First-principles data

[LAK on r2SCAN geometries] amorphous In-Ga-Zn oxide (In:Ga:Zn = 1:3:6), H atom (neighbours Zn at 1.81 Å (which has 4 O); nearest O at 2.33 and 2.39 Å) with the most spin in its sphere at interstitial H (charge 0; as H on metal; nearest metals Zn at 1.8 Å, Zn at 2.4 Å, Ga at 2.7 Å, Ga at 2.8 Å and In at 3.3 Å) (remark: a learned potential made the glass; the structure isn't a minimum in HSE06; this form is never the stable one in HSE06): net s spin on the atom (in its PAW sphere) = 0.271 electrons
[LDA on r2SCAN+rVV10 geometries] short-circuited TaC(111)/AlN(0001)/TaC(111) capacitor with a wurtzite film and Ta-terminated electrodes, 8 cation planes thick, rock-salt TaC strained to fit the film, abrupt single-domain model (remark: the same calculation in HSE06 missed its lab check): electron barrier (interface that the polarization points away from) = 2.34 eV, electron barrier (interface that the polarization points toward) = 1.56 eV, hole barrier (interface that the polarization points away from) = 1.96 eV, hole barrier (interface that the polarization points toward) = 2.74 eV